DFT results

Calculations on the bismuth aluminum oxide BiAlO3 (Cm, monoclinic) with MACE-MPA-0 (machine-learned potential) yield a volume of 13.5 Å³/atom.
With PBEsol, we obtain for a sheet of MoTeSe a work function of 4.34 eV.
Calculations on BST50 (Fm-3m, cubic) (+1% axial strain in the [110] direction) with r2SCAN yield a mean electron effective mass of 0.62 m_e.
With PBE, we obtain for Zn2SeTe (P3m1, trigonal) a hole mass (harmonic mean over directions) of 0.196 m_e, a shear modulus (Hill average) of 23.54 GPa, a Young's modulus (Hill average) of 60.93 GPa, an elastic constant C11 of 82.21 GPa and an elastic constant C12 of 35.94 GPa.